Relaxed structures from a DFT study of the Ga vacancy at the Ga core of the perfect 60° dislocation in GaAs (F-43m)

They can include metastable forms and reference structures, such as a clean host or a free molecule. Learned potentials proposed many of the starting structures, and made any amorphous part.

The defect in the dipole's cell (As288Ga287, charge -1), relaxed in r2SCAN:
575
Lattice="18.9511 -19.7375 -0.8986 22.6495 19.7375 0.508 0 0 16.0337" pbc="T T T"
As 24.923 -0.423 -0.208
As 23.033 -3.701 0.01
Ga 18.346 -2.875 -0.002
Ga 25.345 -2.87 0.018
Ga 23.188 -6.167 0.139
As 16.107 -3.745 0.086
As 20.622 -16.864 0.218
Ga 23.007 -16.032 0.211
As 23.179 -13.565 0.239
As 25.598 -10.286 0.23
Ga 20.927 -9.449 0.224
As 20.88 -6.986 0.162
As 27.941 -6.946 0.201
Ga 16.273 -6.185 0.225
As 30.272 -3.51 0.171
Ga 16.095 -16.016 0.288
As 16.267 -13.564 0.337
Ga 25.544 -12.775 0.253
Ga 18.572 -12.735 0.272
As 18.623 -10.278 0.27
Ga 27.943 -9.457 0.269
Ga 30.279 -6.038 0.264
Ga 14.075 -9.466 0.391
As 14.016 -7.044 0.393
Ga 11.641 -3.012 0.42
As 11.133 -0.637 0.384
As 11.793 -10.267 0.514
Ga 32.714 -2.73 0.489
Ga 9.473 -6.366 0.625
As 7.162 -7.052 0.729
As 9.467 -3.983 0.748
As 40.363 -0.432 0.685
Ga 35.803 0.573 0.798
Ga 5.158 -2.861 0.88
As 33.066 -0.277 0.85
As 36.409 2.957 0.887
Ga 34.459 7.067 0.972
As 5.692 -0.443 1.077
Ga 8.122 0.329 1.071
Ga 1.152 0.441 1.058
As 8.816 2.74 1.14
Ga 32.271 3.98 1.084
As 32.16 6.368 1.065
As 30.046 3.069 1.155
As 11.315 5.998 1.249
Ga 27.593 7.052 1.249
Ga 29.823 10.276 1.169
Ga 11.358 3.448 1.265
Ga 13.654 6.92 1.325
As 13.656 9.44 1.273
As 27.535 9.478 1.261
Ga 15.998 10.278 1.349
Ga 25.329 13.584 1.344
Ga 25.494 3.729 1.409
As 18.414 6.152 1.407
As 25.338 6.176 1.351
Ga 20.722 6.981 1.402
As 20.672 9.444 1.377
Ga 22.978 10.277 1.352
As 23.024 12.735 1.383
As 16.05 12.768 1.36
Ga 18.41 13.565 1.4
As 25.491 16.037 1.425
As 14.453 -0.539 1.546
Ga 30.863 0.771 1.482
As 16.265 2.835 1.461
As 23.25 2.855 1.503
Ga 18.57 3.686 1.49
As 18.586 16.031 1.468
Ga 20.961 16.864 1.473
As 21.407 -0.436 1.748
Ga 16.687 0.387 1.665
Ga 23.677 0.415 1.736
As 28.619 -0.322 1.776
As 19.531 -3.71 2.023
Ga 21.81 -2.879 1.984
As 26.623 -3.647 2.063
Ga 14.935 -2.925 2.073
Ga 28.975 -2.778 2.135
Ga 19.509 -16.026 2.229
Ga 22.03 -12.736 2.244
As 22.091 -10.268 2.23
Ga 24.422 -9.452 2.225
As 17.426 -7.005 2.229
As 24.395 -6.973 2.159
Ga 19.704 -6.165 2.159
Ga 26.724 -6.132 2.185
As 17.167 -16.882 2.271
As 19.699 -13.565 2.267
As 29.116 -10.326 2.292
Ga 17.484 -9.452 2.281
As 31.469 -6.895 2.304
Ga 15.172 -12.719 2.359
As 15.201 -10.283 2.382
Ga 12.87 -6.257 2.416
As 12.749 -3.843 2.403
Ga 10.642 -9.516 2.545
Ga 33.837 -6.081 2.451
As 33.938 -3.593 2.5
As 10.613 -7.117 2.602
Ga 36.371 -2.849 2.558
As 36.837 -0.412 2.741
Ga 39.258 0.429 2.688
Ga 6.073 -6.21 2.757
Ga 8.454 -3.094 2.795
As 6.152 -3.778 2.858
Ga 35.319 3.822 2.917
As 2.239 -0.417 3.05
As 33.146 2.834 2.987
As 35.534 6.238 2.961
As 9.04 -0.726 3.097
Ga 4.625 0.433 3.078
As 5.191 2.859 3.11
Ga 7.644 3.616 3.139
Ga 31.02 7.103 3.097
As 30.971 9.509 3.15
Ga 28.849 3.811 3.183
As 7.755 6.107 3.162
As 28.759 6.245 3.211
Ga 10.137 6.885 3.233
As 12.672 2.705 3.308
As 24.121 9.449 3.346
Ga 12.486 10.318 3.256
Ga 26.403 10.297 3.277
As 26.425 12.735 3.329
Ga 13.148 0.235 3.428
As 26.652 2.893 3.409
Ga 14.996 3.636 3.421
As 14.884 6.121 3.353
As 21.897 6.157 3.409
Ga 17.212 6.968 3.396
Ga 24.18 6.997 3.357
As 17.179 9.446 3.36
Ga 19.509 10.268 3.38
As 19.562 12.735 3.4
Ga 21.892 13.565 3.396
Ga 24.412 16.885 3.443
As 19.788 2.858 3.516
Ga 22.066 3.7 3.486
As 22.076 16.023 3.463
As 17.918 -0.442 3.716
As 24.946 -0.422 3.749
Ga 20.185 0.41 3.706
Ga 27.215 0.493 3.68
As 23.03 -3.702 4.017
Ga 18.344 -2.876 4.005
Ga 25.34 -2.868 4.018
Ga 23.187 -6.167 4.147
As 16.106 -3.746 4.095
As 20.624 -16.865 4.221
Ga 23.008 -16.031 4.217
As 23.181 -13.563 4.246
As 25.604 -10.28 4.238
Ga 20.926 -9.45 4.232
As 20.88 -6.988 4.171
As 27.959 -6.928 4.212
Ga 16.271 -6.187 4.233
As 30.352 -3.45 4.189
Ga 16.074 -16.038 4.284
As 16.267 -13.58 4.343
Ga 25.547 -12.771 4.26
Ga 18.569 -12.741 4.279
As 18.623 -10.283 4.278
Ga 27.95 -9.443 4.276
Ga 30.298 -5.985 4.276
Ga 14.069 -9.47 4.401
As 14.014 -7.047 4.403
Ga 11.64 -3.012 4.429
As 11.134 -0.637 4.393
As 11.785 -10.272 4.531
Ga 32.885 -2.568 4.522
As 33.205 -0.106 4.503
Ga 9.472 -6.366 4.634
As 7.161 -7.051 4.737
As 40.371 -0.432 4.669
Ga 35.657 0.469 4.723
As 9.466 -3.983 4.757
As 36.417 2.869 4.844
Ga 5.157 -2.86 4.887
Ga 32.209 3.933 4.937
Ga 34.438 7.061 4.981
As 5.691 -0.442 5.084
Ga 8.121 0.33 5.078
Ga 1.154 0.439 5.055
As 8.817 2.741 5.148
As 32.144 6.333 5.076
As 29.964 3.087 5.187
Ga 27.594 7.048 5.224
Ga 29.821 10.277 5.173
Ga 11.359 3.449 5.274
As 11.316 5.999 5.258
Ga 13.655 6.923 5.333
As 13.658 9.443 5.281
As 27.534 9.476 5.257
Ga 25.327 13.585 5.349
Ga 25.485 3.725 5.407
As 18.415 6.152 5.412
As 25.337 6.174 5.351
Ga 20.722 6.982 5.407
As 20.672 9.444 5.383
Ga 16 10.283 5.352
Ga 22.978 10.278 5.357
As 23.023 12.736 5.389
As 16.052 12.773 5.354
Ga 18.41 13.574 5.403
As 25.49 16.038 5.43
As 16.265 2.835 5.468
As 23.242 2.855 5.501
Ga 18.57 3.686 5.494
As 18.581 16.04 5.455
Ga 20.958 16.865 5.472
As 14.452 -0.539 5.554
As 21.41 -0.436 5.74
Ga 16.686 0.387 5.671
Ga 23.684 0.416 5.705
As 28.335 -0.36 5.778
As 19.529 -3.711 6.031
Ga 21.807 -2.88 5.989
As 26.612 -3.661 6.067
Ga 14.934 -2.924 6.081
Ga 28.96 -2.78 6.105
Ga 19.513 -16.027 6.233
As 22.091 -10.271 6.238
Ga 24.421 -9.456 6.232
As 17.425 -7.008 6.237
As 24.39 -6.98 6.167
Ga 19.703 -6.167 6.166
Ga 26.718 -6.14 6.189
Ga 30.334 0.897 6.183
As 17.176 -16.884 6.267
As 19.702 -13.567 6.274
Ga 22.032 -12.738 6.251
As 29.119 -10.322 6.299
Ga 17.483 -9.455 6.287
As 31.478 -6.889 6.308
Ga 15.175 -12.724 6.36
As 15.2 -10.287 6.388
Ga 12.869 -6.256 6.425
As 12.749 -3.842 6.412
Ga 33.851 -6.101 6.457
As 34.007 -3.62 6.489
Ga 10.638 -9.511 6.555
As 10.612 -7.113 6.613
Ga 36.423 -2.84 6.578
As 36.891 -0.402 6.66
Ga 39.282 0.425 6.677
Ga 6.071 -6.209 6.765
Ga 8.452 -3.093 6.804
Ga 32.668 0.689 6.772
As 6.149 -3.776 6.867
Ga 35.453 3.791 6.875
As 33.172 3.079 6.981
As 35.539 6.218 6.959
As 9.038 -0.725 7.107
As 2.238 -0.417 7.054
Ga 4.623 0.433 7.084
As 5.191 2.859 7.116
Ga 7.644 3.616 7.146
Ga 31.008 7.108 7.09
Ga 28.788 3.908 7.155
As 7.756 6.109 7.169
As 28.726 6.314 7.233
Ga 10.137 6.888 7.24
As 30.969 9.514 7.156
As 12.674 2.706 7.317
Ga 12.489 10.321 7.264
Ga 26.401 10.298 7.277
As 26.423 12.736 7.335
Ga 13.149 0.236 7.438
As 26.624 2.907 7.425
Ga 14.999 3.635 7.43
As 14.886 6.121 7.361
As 21.897 6.157 7.415
Ga 17.215 6.968 7.403
Ga 24.179 6.999 7.359
As 17.181 9.447 7.365
As 24.119 9.451 7.353
Ga 19.51 10.269 7.387
As 19.563 12.737 7.404
Ga 21.893 13.567 7.403
Ga 24.411 16.885 7.449
As 19.784 2.857 7.522
Ga 22.062 3.699 7.49
As 22.074 16.027 7.466
As 17.92 -0.443 7.72
Ga 20.187 0.41 7.705
Ga 27.065 0.484 7.702
As 24.841 -0.437 7.776
As 23.022 -3.71 8.025
Ga 18.343 -2.878 8.012
Ga 25.33 -2.874 8.022
As 16.105 -3.748 8.102
As 20.628 -16.864 8.228
Ga 23.01 -16.031 8.225
As 25.605 -10.279 8.246
Ga 20.926 -9.453 8.24
As 20.876 -6.992 8.179
As 27.961 -6.926 8.218
Ga 16.27 -6.189 8.241
Ga 23.183 -6.174 8.155
As 30.346 -3.441 8.19
Ga 16.113 -16.035 8.291
As 16.274 -13.579 8.348
As 23.184 -13.563 8.254
Ga 25.549 -12.77 8.268
Ga 18.575 -12.741 8.286
As 18.623 -10.284 8.286
Ga 27.953 -9.443 8.284
Ga 30.304 -5.992 8.28
Ga 14.069 -9.473 8.407
As 14.013 -7.05 8.41
Ga 11.64 -3.01 8.438
As 11.132 -0.635 8.402
As 11.786 -10.281 8.534
Ga 32.896 -2.743 8.499
Ga 9.471 -6.362 8.643
As 7.16 -7.049 8.745
As 40.383 -0.429 8.674
Ga 35.919 0.44 8.724
As 9.466 -3.98 8.766
As 33.534 -0.333 8.767
Ga 5.152 -2.859 8.897
As 36.459 2.87 8.86
Ga 32.151 3.968 9.009
Ga 34.446 7.049 8.98
As 5.683 -0.441 9.095
Ga 8.116 0.33 9.088
Ga 1.159 0.439 9.064
As 32.136 6.359 9.079
As 8.814 2.741 9.156
As 29.903 3.138 9.162
Ga 27.568 7.083 9.248
Ga 29.819 10.279 9.181
Ga 11.358 3.449 9.282
As 11.316 5.999 9.265
Ga 13.655 6.92 9.341
As 13.66 9.44 9.287
As 27.524 9.501 9.273
Ga 25.463 3.736 9.417
As 18.417 6.153 9.422
As 25.324 6.183 9.365
Ga 20.726 6.982 9.418
As 20.672 9.447 9.393
Ga 16.005 10.273 9.363
Ga 22.979 10.279 9.368
As 23.021 12.739 9.4
As 16.06 12.759 9.364
Ga 18.417 13.566 9.414
Ga 25.327 13.583 9.359
As 25.484 16.039 9.441
As 16.269 2.835 9.478
As 23.226 2.858 9.515
Ga 18.576 3.686 9.506
As 18.606 16.031 9.471
Ga 20.975 16.868 9.486
As 14.458 -0.538 9.562
Ga 16.695 0.387 9.681
Ga 23.632 0.418 9.735
As 21.376 -0.442 9.76
As 28.284 -0.365 9.765
As 19.524 -3.716 10.039
Ga 21.801 -2.884 9.998
Ga 30.278 0.91 10.008
As 26.609 -3.662 10.071
Ga 14.936 -2.925 10.09
Ga 28.955 -2.777 10.115
Ga 19.527 -16.025 10.244
As 22.091 -10.271 10.246
Ga 24.422 -9.457 10.24
As 17.422 -7.01 10.245
As 24.39 -6.981 10.175
Ga 19.7 -6.171 10.174
Ga 26.718 -6.142 10.196
As 17.194 -16.882 10.282
As 19.706 -13.565 10.283
Ga 22.034 -12.737 10.259
As 29.117 -10.326 10.307
Ga 17.482 -9.457 10.295
As 31.475 -6.898 10.316
Ga 15.178 -12.726 10.365
As 15.199 -10.29 10.395
Ga 12.87 -6.256 10.432
As 12.75 -3.842 10.42
Ga 33.853 -6.132 10.468
As 34.009 -3.652 10.519
Ga 10.641 -9.513 10.559
As 10.614 -7.114 10.618
Ga 36.439 -2.866 10.591
As 36.964 -0.435 10.723
Ga 39.334 0.422 10.706
Ga 6.071 -6.208 10.774
Ga 8.451 -3.092 10.812
Ga 32.564 0.729 10.767
As 6.148 -3.775 10.875
Ga 35.461 3.791 10.878
As 33.173 3.083 10.991
As 35.539 6.216 10.964
As 9.039 -0.725 11.114
As 2.226 -0.413 11.074
Ga 4.616 0.433 11.099
As 5.187 2.859 11.128
Ga 31.005 7.115 11.105
Ga 7.642 3.615 11.156
Ga 28.759 3.928 11.169
As 7.755 6.107 11.178
As 28.72 6.329 11.239
Ga 10.137 6.884 11.249
As 30.969 9.519 11.165
As 12.674 2.706 11.324
Ga 12.488 10.312 11.27
Ga 26.4 10.301 11.301
As 26.423 12.738 11.349
Ga 13.151 0.235 11.445
As 26.61 2.91 11.432
Ga 15 3.634 11.438
As 14.887 6.119 11.368
As 21.897 6.158 11.43
Ga 17.216 6.967 11.414
Ga 24.179 7 11.38
As 17.182 9.445 11.379
As 24.119 9.452 11.367
Ga 19.51 10.27 11.4
As 19.561 12.74 11.421
Ga 21.892 13.569 11.417
As 19.789 2.858 11.541
Ga 22.068 3.7 11.514
As 22.072 16.03 11.488
Ga 24.409 16.887 11.465
As 17.92 -0.442 11.739
Ga 20.187 0.411 11.734
Ga 27.053 0.49 11.714
As 24.833 -0.438 11.783
As 23.019 -3.711 12.032
Ga 18.345 -2.877 12.023
Ga 25.325 -2.876 12.03
As 16.106 -3.748 12.112
As 20.624 -16.863 12.246
Ga 23.009 -16.031 12.238
Ga 20.925 -9.453 12.248
As 20.875 -6.992 12.187
As 27.955 -6.932 12.225
Ga 16.27 -6.189 12.25
Ga 23.181 -6.175 12.162
As 30.331 -3.455 12.197
Ga 16.117 -16.032 12.297
As 23.182 -13.563 12.264
Ga 25.547 -12.772 12.277
Ga 18.575 -12.74 12.294
As 18.622 -10.283 12.294
As 25.603 -10.281 12.255
Ga 27.951 -9.449 12.292
Ga 30.298 -6.007 12.289
As 16.272 -13.577 12.356
Ga 14.07 -9.472 12.415
As 14.013 -7.049 12.418
Ga 11.641 -3.011 12.445
As 11.134 -0.635 12.408
As 11.787 -10.278 12.539
Ga 32.862 -2.767 12.511
Ga 9.473 -6.364 12.649
As 40.364 -0.428 12.728
As 33.488 -0.344 12.715
Ga 35.887 0.454 12.723
As 7.161 -7.049 12.754
As 9.466 -3.981 12.773
Ga 5.156 -2.86 12.906
As 36.458 2.873 12.864
Ga 32.159 3.966 13.035
Ga 34.449 7.053 12.989
As 5.687 -0.441 13.102
Ga 8.119 0.33 13.096
Ga 1.152 0.441 13.095
As 29.908 3.143 13.14
As 32.141 6.357 13.086
As 8.815 2.74 13.165
Ga 29.821 10.28 13.194
Ga 11.359 3.447 13.29
As 11.316 5.997 13.274
Ga 13.656 6.917 13.348
Ga 27.583 7.064 13.278
As 13.659 9.436 13.296
As 27.531 9.487 13.291
As 18.416 6.152 13.433
As 25.334 6.178 13.383
Ga 20.724 6.981 13.43
As 20.673 9.444 13.403
Ga 16.002 10.273 13.376
Ga 22.979 10.279 13.379
As 23.023 12.738 13.409
As 16.054 12.762 13.387
Ga 18.411 13.568 13.433
Ga 25.328 13.585 13.371
As 16.266 2.835 13.487
As 23.248 2.857 13.538
Ga 18.572 3.686 13.518
Ga 25.492 3.73 13.452
As 18.584 16.038 13.511
As 25.489 16.039 13.451
Ga 20.962 16.868 13.508
As 14.454 -0.539 13.572
Ga 16.688 0.387 13.693
As 21.408 -0.435 13.784
As 28.283 -0.376 13.756
Ga 23.678 0.42 13.772
As 19.531 -3.711 14.049
Ga 21.809 -2.88 14.011
Ga 30.268 0.913 13.959
As 26.598 -3.669 14.078
Ga 14.936 -2.924 14.098
Ga 28.94 -2.794 14.122
Ga 24.419 -9.459 14.248
As 24.386 -6.983 14.183
Ga 19.703 -6.167 14.184
Ga 26.713 -6.149 14.204
As 17.166 -16.877 14.304
Ga 19.512 -16.025 14.259
As 19.699 -13.565 14.294
Ga 22.03 -12.738 14.269
As 22.088 -10.272 14.255
As 29.115 -10.329 14.317
Ga 17.483 -9.455 14.304
As 17.424 -7.008 14.254
As 31.469 -6.907 14.325
Ga 15.174 -12.726 14.375
As 15.199 -10.288 14.404
Ga 12.871 -6.256 14.44
As 12.75 -3.842 14.427
Ga 33.838 -6.115 14.487
Ga 10.643 -9.512 14.567
As 10.614 -7.114 14.626
As 33.956 -3.624 14.559
Ga 36.384 -2.85 14.623
Ga 39.259 0.434 14.745
Ga 32.549 0.693 14.732
Ga 6.073 -6.21 14.784
Ga 8.454 -3.094 14.82
As 36.817 -0.4 14.791
As 6.151 -3.777 14.884
Ga 35.448 3.79 14.88
As 33.17 3.057 15.007
As 35.534 6.218 14.972
As 9.04 -0.726 15.122
As 2.239 -0.417 15.085
Ga 4.625 0.433 15.108
As 5.191 2.859 15.137
Ga 31.019 7.112 15.12
Ga 7.644 3.615 15.165
Ga 28.843 3.872 15.219
As 7.754 6.106 15.188
As 30.972 9.516 15.174
As 12.673 2.705 15.333
As 28.749 6.288 15.262
Ga 10.136 6.882 15.257
Ga 12.487 10.306 15.278
Ga 26.403 10.297 15.311
Ga 14.997 3.635 15.447
As 14.884 6.12 15.378
As 21.898 6.157 15.438
Ga 17.213 6.967 15.423
Ga 24.18 7 15.389
As 17.18 9.444 15.389
As 24.12 9.451 15.375
Ga 19.51 10.266 15.407
As 19.564 12.733 15.429
As 26.425 12.736 15.358
Ga 21.894 13.565 15.425
Ga 13.149 0.235 15.454
As 19.788 2.858 15.547
As 26.668 2.893 15.46
Ga 22.067 3.699 15.522
As 22.076 16.024 15.495
Ga 24.413 16.885 15.472
As 17.92 -0.441 15.745
Ga 20.186 0.412 15.74
Ga 27.183 0.479 15.788
